## amorphous In-Ga-O with In:Ga = 1:2, In atom (with a share of the trapped electrons; neighbours O at 2.19, 2.21, 2.26, 2.29 and 2.44 Å; nearest metal Ga at 2.58 Å; 2.74 Å from the defect) at interstitial H (charge -1; as a hydroxyl; nearest metals Ga at 2.4 Å, In at 2.7 Å, Ga at 2.8 Å, Ga at 3.1 Å and Ga at 3.2 Å)
r²SCAN ΔSCF results
remark: not checked against measurements; a learned potential made the glass; metals trap two of the electrons, and in HSE06 such forms are almost never as stable as charge +1; includes a lasting rearrangement of the glass; without the cell's charged background, about 0.2 eV higher per unit of positive charge
In 3d core-level binding energy shift relative to the In average in the defect-free film: -0.44 eV

## hexagonal NbB$_{2}$ (P6/mmm), vacancy-assisted Mg migration, Nb-site substitutional–vacancy pair, vacancy also on the Nb site
RPBE on r²SCAN geometries results
remark: not checked against measurements
binding energy of the solute–vacancy pair (positive values mean binding): 0.03 eV

## GaN(0001) with F at three quarters of a monolayer relative to the top Ga layer, etch step *GaF2 + HF(g) → *GaF2-F + H (on 1 N) (HF splitting its H-F bond), surface unit cell of 1.05 nm²
r²SCAN+rVV10 results
remark: other bonds change too; the polar slab has an unscreened field; the product isn't quite the equation's
zero-point contribution to the reaction energy, referenced to the separated reactants and taken to the product: 0.13 eV

## a-HfO$_{2}$ (6.7 F/nm²), C atom (bonded to 2 H, C and Al; C-C 1.54 Å, C-Al 2.01 Å) of intact adsorbed AlEt3, coverage = 0.84/nm2
PBEsol ΔSCF on r²SCAN+rVV10 geometries results
remark: its lab check passed, but had no case like this; one small patch, and a learned potential made the glass; the surface is metastable, as it has a lower form
binding energy E$_{b}$ of the carbon 1s level with respect to the vacuum level of the surface without adsorbates (calibrated to one measured line): 288.94 eV

## low-cristobalite SiO$_{2}$(101) carrying 4.9 single (Q³) SiOH groups per 100 Å², reaction O-InEt2* + H2O → O-InEt(OH)* + C2H6 (co-reactant's ligand exchange; following O-H* + InEt3 → O-InEt2* + C2H6; the grafted In is bonded to one O and one OH of the surface), 1.63 nm² surface cell
RPBE//r²SCAN+rVV10 results
remark: r2SCAN+rVV10 missed its lab check on barriers
activation energy from the adsorbed state: 1.13 eV
transition state energy E$_{TS}$ referenced to the non-interacting reactants: 0.67 eV
ΔE‡_rev (adsorbed products → TS): 1.24 eV

## HfSiO4 (I41/amd), La on Hf's site next to La on Hf's site, charge 0, spin 1, about C1 symmetry, nucleus: La with 8 O at 2.26 to 2.48 Å, part of the defect, 4.83 Å from the atom with the most spin
DD-PBE0 on HSE06 geometries results
remark: the defect's images may have set the spin's place; the isotropic part lacks core polarization
isotropic part of the ¹³⁹La hyperfine tensor: -0.56 MHz
axial component T of the ¹³⁹La A-tensor (A∥ = a$_{iso}$ + 2T): 19.5 MHz

## decomposition of surface-bound CO to atomic C and O on the aluminum-terminated (10-11) facet of Ni$_{2}$Al$_{3}$
r²SCAN+rVV10//rev-vdW-DF2 results
remark: not checked against measurements
ΔE of reaction with adsorbates at infinite separation: -2.65 eV

## wurtzite AlN (P63mc), Fe on Al's site, net spin 5 μB at charge 0 and 4 μB at charge -1
HISS results
remark: such barriers missed their lab check, and real ones can be far lower
classical e⁻ capture barrier (CCD curve crossing, q$_{initial}$ = 0): 2.09 eV
Marcus barrier for electron capture in charge state 0: 1.79 eV
hole capture barrier from Marcus theory (initial charge state -1): 2.46 eV

## GaAs, Ta-on-Ga substitution (Ta$_\text{Ga}$), charge +1, spin 1/2, about D2d symmetry, nucleus: As with 4 Ga at 2.44 to 2.46 Å, 6.2 Å from the atom with the most spin, mean of 8 alike
DD-PBE0 on HSE06 geometries results
remark: the isotropic part lacks core polarization
isotropic hyperfine coupling to arsenic-75: 7.13 MHz
⁷⁵As anisotropic hyperfine constant b (A∥ = a + 2b): 0.84 MHz

## the aqueous cleavage of the Si-O bond of Si(OSiH3)(OH)2-OSiH3 (a cluster model of SiO2) by H3PO4, 2 further explicit waters, etchant at 1 mol/L, associative path
r²SCAN-D4/SMD//B3LYP-D4 results
remark: this method missed its lab check
Gibbs free energy of activation ΔG‡ at 25 °C for the greatest climb from the reactants or any previously reached minimum: 60.3 kJ mol⁻¹
log10 k (Eyring, per bond, k in s⁻¹, 25 °C, 1 M etchant): 2.2

## Si(100)-(2×1), with one Cl on each dimer atom, one impact of a neutral 25 eV Xe atom, incident along the normal, aimed at a point 0.1 Å from the highest Si atom, on a line that passes 0.75 Å from Cl 1.9 Å above the top and 0.10 Å from Si at the top, slab at 0 K
r²SCAN molecular dynamics results
remark: one trajectory, not a mean
largest depth attained by Xe along the inward normal from the uppermost host atom (negative above it): -0.10 Å
r$_{min}$(projectile–Cl) over the trajectory: 2.14 Å
r$_{min}$(projectile–Si) over the trajectory: 2.46 Å
maximum Si recoil energy in the slab: 1.64 eV
maximum Cl recoil energy in the slab: 11.66 eV

## cubic Cu (Fm-3m), Zn-F complex formed by replacing two Cu atoms with one Zn and one F, 108-site cell, d = 3.94 Å (sites 3.57 Å apart), no host neighbours in common
r2SCAN results
remark: this method missed its lab check on indium's pairs in Cu and Ag
binding energy (positive for attraction): 0.009 eV